Relaxed structures from a DFT study of the reaction C2H5* + H* → C2H6(g) (recombinative desorption) at the two atoms of one dimer (Ga-C2H5 and P-H) on otherwise clean GaP(001)-2×4 with mixed dimers

They can include metastable forms, forms that only their symmetry keeps from distorting, and reference structures, such as a clean host or a free molecule. Many lattices were held, and may come from another functional. Learned potentials proposed many of the starting structures, and made any amorphous part.

A slab (2 C, 50 Ga, 30 H and 50 P atoms), relaxed in r2SCAN+rVV10 with the first 56 atoms held:
132
Lattice="15.3776 0 0 0 15.3776 0 0 0 25" pbc="T T F"
H 0.835 0 6
H 3.01 0 6
H 6.854 0 6
H 8.524 0 6
H 10.698 0 6
H 14.543 0 6
H 3.01 3.844 6
H 4.679 3.844 6
H 6.854 3.844 6
H 10.698 3.844 6
H 12.368 3.844 6
H 14.543 3.844 6
H 0.835 7.689 6
H 3.01 7.689 6
H 6.854 7.689 6
H 8.524 7.689 6
H 10.698 7.689 6
H 14.543 7.689 6
H 3.01 11.533 6
H 4.679 11.533 6
H 6.854 11.533 6
H 10.698 11.533 6
H 12.368 11.533 6
H 14.543 11.533 6
P 1.922 0 6.929
P 5.767 0 6.929
P 9.611 0 6.929
P 13.455 0 6.929
P 1.922 3.844 6.929
P 5.767 3.844 6.929
P 9.611 3.844 6.929
P 13.455 3.844 6.929
P 1.922 7.689 6.929
P 5.767 7.689 6.929
P 9.611 7.689 6.929
P 13.455 7.689 6.929
P 1.922 11.533 6.929
P 5.767 11.533 6.929
P 9.611 11.533 6.929
P 13.455 11.533 6.929
Ga 1.922 1.922 8.288
Ga 5.767 1.922 8.288
Ga 9.611 1.922 8.288
Ga 13.455 1.922 8.288
Ga 1.922 5.767 8.288
Ga 5.767 5.767 8.288
Ga 9.611 5.767 8.288
Ga 13.455 5.767 8.288
Ga 1.922 9.611 8.288
Ga 5.767 9.611 8.288
Ga 9.611 9.611 8.288
Ga 13.455 9.611 8.288
Ga 1.922 13.455 8.288
Ga 5.767 13.455 8.288
Ga 9.611 13.455 8.288
Ga 13.455 13.455 8.288
P 3.85 1.914 9.619
P 11.561 1.913 9.62
P 7.706 1.968 9.625
P 7.705 5.717 9.6
P 3.851 5.774 9.625
P 11.56 5.777 9.625
P 3.85 9.595 9.623
P 11.561 9.596 9.624
P 7.705 9.657 9.628
P 7.705 13.404 9.602
P 3.849 13.465 9.623
P 11.563 13.472 9.626
P 0.02 1.96 9.73
P 0.021 5.738 9.741
P 0.02 9.644 9.731
P 0.02 13.428 9.739
Ga 3.91 0.005 10.95
Ga 7.737 7.672 10.891
Ga 7.74 15.362 10.885
Ga 11.662 0.01 10.961
Ga 3.913 3.839 10.993
Ga 11.532 3.84 10.99
Ga 7.766 3.859 11.024
Ga 3.918 7.685 10.96
Ga 11.649 7.686 10.964
Ga 3.916 11.528 10.98
Ga 7.765 11.547 11.027
Ga 11.529 11.533 10.977
Ga 0.041 0.012 11.118
Ga 0.046 7.698 11.125
Ga 0.078 3.842 11.202
Ga 0.08 11.53 11.188
P 5.845 7.624 12.236
P 9.671 7.625 12.196
P 5.839 15.334 12.225
P 9.681 15.335 12.189
P 5.858 3.887 12.364
P 9.631 3.887 12.4
P 5.853 11.58 12.364
P 9.634 11.581 12.399
P 2.057 0.036 12.501
P 13.391 3.834 12.529
P 2.064 7.678 12.513
P 13.401 11.519 12.525
P 13.46 0.039 12.558
P 2.092 3.834 12.574
P 13.455 7.683 12.56
P 2.083 11.518 12.571
Ga 3.114 13.501 13.415
Ga 12.383 13.489 13.42
Ga 3.248 1.91 13.511
Ga 12.245 1.924 13.526
Ga 3.206 5.772 13.478
Ga 12.3 5.77 13.477
Ga 3.175 9.565 13.48
Ga 12.318 9.577 13.479
Ga 9.561 1.847 13.601
Ga 5.927 1.863 13.601
Ga 5.781 9.546 13.57
Ga 9.711 9.53 13.563
Ga 5.781 5.822 13.841
Ga 9.725 5.841 13.835
Ga 5.623 13.518 13.807
Ga 9.873 13.534 13.803
Ga 7.746 14.493 14.728
P 7.749 8.964 14.871
P 7.746 1.452 15.102
Ga 7.755 6.477 15.28
H 7.765 9.693 16.085
H 6.872 4.179 17.144
H 8.626 4.185 17.17
C 7.741 6.178 17.242
C 7.741 4.688 17.573
H 6.855 6.673 17.655
H 8.617 6.677 17.671
H 7.726 4.507 18.654

A slab (2 C, 50 Ga, 30 H and 50 P atoms), relaxed in r2SCAN+rVV10 with the first 56 atoms held:
132
Lattice="15.3776 0 0 0 15.3776 0 0 0 25" pbc="T T F"
H 0.835 0 6
H 3.01 0 6
H 6.854 0 6
H 8.524 0 6
H 10.698 0 6
H 14.543 0 6
H 3.01 3.844 6
H 4.679 3.844 6
H 6.854 3.844 6
H 10.698 3.844 6
H 12.368 3.844 6
H 14.543 3.844 6
H 0.835 7.689 6
H 3.01 7.689 6
H 6.854 7.689 6
H 8.524 7.689 6
H 10.698 7.689 6
H 14.543 7.689 6
H 3.01 11.533 6
H 4.679 11.533 6
H 6.854 11.533 6
H 10.698 11.533 6
H 12.368 11.533 6
H 14.543 11.533 6
P 1.922 0 6.929
P 5.767 0 6.929
P 9.611 0 6.929
P 13.455 0 6.929
P 1.922 3.844 6.929
P 5.767 3.844 6.929
P 9.611 3.844 6.929
P 13.455 3.844 6.929
P 1.922 7.689 6.929
P 5.767 7.689 6.929
P 9.611 7.689 6.929
P 13.455 7.689 6.929
P 1.922 11.533 6.929
P 5.767 11.533 6.929
P 9.611 11.533 6.929
P 13.455 11.533 6.929
Ga 1.922 1.922 8.288
Ga 5.767 1.922 8.288
Ga 9.611 1.922 8.288
Ga 13.455 1.922 8.288
Ga 1.922 5.767 8.288
Ga 5.767 5.767 8.288
Ga 9.611 5.767 8.288
Ga 13.455 5.767 8.288
Ga 1.922 9.611 8.288
Ga 5.767 9.611 8.288
Ga 9.611 9.611 8.288
Ga 13.455 9.611 8.288
Ga 1.922 13.455 8.288
Ga 5.767 13.455 8.288
Ga 9.611 13.455 8.288
Ga 13.455 13.455 8.288
P 3.847 1.908 9.611
P 11.564 1.908 9.611
P 7.705 1.964 9.616
P 7.705 5.73 9.602
P 3.854 5.787 9.632
P 11.557 5.791 9.632
P 3.854 9.588 9.629
P 7.706 9.648 9.636
P 11.558 9.588 9.628
P 7.704 13.406 9.593
P 3.847 13.466 9.618
P 11.564 13.471 9.619
P 0.02 1.959 9.726
P 0.02 5.742 9.741
P 0.021 9.644 9.733
P 0.02 13.429 9.736
Ga 3.906 0.003 10.947
Ga 7.737 7.669 10.923
Ga 7.738 15.361 10.878
Ga 11.666 0.007 10.953
Ga 3.898 3.835 10.969
Ga 11.544 3.837 10.964
Ga 7.765 3.858 10.999
Ga 3.938 7.691 10.992
Ga 11.63 7.695 10.997
Ga 3.907 11.529 10.973
Ga 11.539 11.531 10.968
Ga 7.767 11.553 11.016
Ga 0.045 0.012 11.115
Ga 0.047 7.699 11.136
Ga 0.078 3.842 11.192
Ga 0.08 11.534 11.189
P 5.838 15.33 12.216
P 9.682 15.334 12.174
P 5.847 3.86 12.318
P 5.867 7.636 12.304
P 9.653 7.641 12.262
P 5.847 11.589 12.338
P 9.64 3.863 12.355
P 9.644 11.589 12.374
P 2.059 0.035 12.503
P 13.397 3.822 12.516
P 2.07 7.709 12.527
P 13.402 11.512 12.516
P 13.46 0.036 12.554
P 2.085 3.825 12.565
P 13.452 7.706 12.574
P 2.084 11.515 12.564
Ga 3.156 5.779 13.436
Ga 12.344 5.768 13.435
Ga 3.116 13.489 13.406
Ga 12.385 13.476 13.407
Ga 3.248 1.906 13.511
Ga 12.242 1.915 13.514
Ga 3.242 9.595 13.516
Ga 12.265 9.601 13.519
Ga 9.564 1.841 13.58
Ga 5.922 1.856 13.586
Ga 5.909 9.595 13.6
Ga 9.597 9.577 13.601
Ga 5.699 5.761 13.798
Ga 9.802 5.787 13.794
Ga 5.627 13.512 13.797
Ga 9.874 13.534 13.788
Ga 7.749 14.497 14.719
P 7.748 1.474 15.088
P 7.756 9.633 15.132
Ga 7.749 5.845 15.237
H 7.741 8.215 15.372
C 7.809 5.827 17.215
H 9.977 5.743 17.413
H 7.614 4.78 17.482
H 6.959 6.406 17.592
H 9.308 7.365 17.574
C 9.128 6.311 17.807
H 9.146 6.211 18.898

A slab (2 C, 50 Ga, 30 H and 50 P atoms), relaxed in r2SCAN+rVV10 with the first 56 atoms held:
132
Lattice="15.3776 0 0 0 15.3776 0 0 0 25" pbc="T T F"
H 0.835 0 6
H 3.01 0 6
H 6.854 0 6
H 8.524 0 6
H 10.698 0 6
H 14.543 0 6
H 3.01 3.844 6
H 4.679 3.844 6
H 6.854 3.844 6
H 10.698 3.844 6
H 12.368 3.844 6
H 14.543 3.844 6
H 0.835 7.689 6
H 3.01 7.689 6
H 6.854 7.689 6
H 8.524 7.689 6
H 10.698 7.689 6
H 14.543 7.689 6
H 3.01 11.533 6
H 4.679 11.533 6
H 6.854 11.533 6
H 10.698 11.533 6
H 12.368 11.533 6
H 14.543 11.533 6
P 1.922 0 6.929
P 5.767 0 6.929
P 9.611 0 6.929
P 13.455 0 6.929
P 1.922 3.844 6.929
P 5.767 3.844 6.929
P 9.611 3.844 6.929
P 13.455 3.844 6.929
P 1.922 7.689 6.929
P 5.767 7.689 6.929
P 9.611 7.689 6.929
P 13.455 7.689 6.929
P 1.922 11.533 6.929
P 5.767 11.533 6.929
P 9.611 11.533 6.929
P 13.455 11.533 6.929
Ga 1.922 1.922 8.288
Ga 5.767 1.922 8.288
Ga 9.611 1.922 8.288
Ga 13.455 1.922 8.288
Ga 1.922 5.767 8.288
Ga 5.767 5.767 8.288
Ga 9.611 5.767 8.288
Ga 13.455 5.767 8.288
Ga 1.922 9.611 8.288
Ga 5.767 9.611 8.288
Ga 9.611 9.611 8.288
Ga 13.455 9.611 8.288
Ga 1.922 13.455 8.288
Ga 5.767 13.455 8.288
Ga 9.611 13.455 8.288
Ga 13.455 13.455 8.288
P 3.85 1.909 9.619
P 11.561 1.908 9.619
P 7.705 1.972 9.627
P 7.704 5.718 9.6
P 3.851 5.771 9.626
P 11.561 5.776 9.626
P 3.85 9.6 9.619
P 11.562 9.598 9.618
P 7.705 9.663 9.627
P 7.704 13.406 9.601
P 3.851 13.46 9.627
P 11.561 13.464 9.627
P 0.02 1.958 9.73
P 0.02 5.738 9.738
P 0.02 9.646 9.73
P 0.02 13.427 9.739
Ga 3.907 7.692 10.95
Ga 7.737 7.676 10.883
Ga 7.737 15.363 10.885
Ga 3.911 0.001 10.954
Ga 11.662 0.003 10.958
Ga 3.914 3.832 10.99
Ga 11.53 3.834 10.983
Ga 7.763 3.864 11.027
Ga 11.665 7.693 10.955
Ga 3.915 11.523 10.993
Ga 11.53 11.523 10.986
Ga 7.765 11.553 11.031
Ga 0.045 0.009 11.119
Ga 0.044 7.698 11.119
Ga 0.079 3.843 11.193
Ga 0.08 11.531 11.194
P 5.836 7.643 12.222
P 9.683 7.644 12.177
P 5.84 15.33 12.23
P 9.68 15.331 12.185
P 5.855 3.876 12.37
P 9.631 3.875 12.4
P 5.857 11.563 12.375
P 9.631 11.562 12.408
P 2.06 0.032 12.506
P 13.397 3.814 12.523
P 2.059 7.721 12.504
P 13.398 11.501 12.526
P 13.46 0.03 12.556
P 2.085 3.817 12.572
P 13.459 7.717 12.556
P 2.087 11.506 12.575
Ga 3.115 5.795 13.407
Ga 12.379 5.781 13.413
Ga 3.114 13.485 13.413
Ga 12.387 13.469 13.41
Ga 3.252 1.895 13.533
Ga 12.241 1.903 13.527
Ga 3.253 9.581 13.531
Ga 12.238 9.588 13.531
Ga 9.557 1.835 13.602
Ga 5.937 1.852 13.613
Ga 5.936 9.535 13.614
Ga 9.553 9.516 13.606
Ga 5.625 5.821 13.8
Ga 9.863 5.839 13.783
Ga 5.627 13.504 13.809
Ga 9.876 13.524 13.797
Ga 7.745 6.77 14.739
Ga 7.751 14.474 14.734
P 7.753 1.445 15.114
P 7.749 9.123 15.117
H 7.692 4.775 16.733
H 10.149 5.334 16.96
H 7.904 6.48 17.228
C 8.058 5.432 17.528
C 9.521 5.161 17.84
H 9.669 4.124 18.151
H 7.416 5.272 18.399
H 9.886 5.809 18.641
